| Compound | Space group | Case | Theory | Remark | ΔE$_{sub}$ [eV] |
|---|---|---|---|---|---|
| tetragonal intermetallic Sc$_3$ZrGa$_{12}$ | P4/mmm | Cd replacing Sc (Cd$_{Sc}$) (site 2 of 2), 1 in every 6 substituted | r2SCAN+SOC | doubtful: it includes the strain energy of another functional's geometry | 3.13 |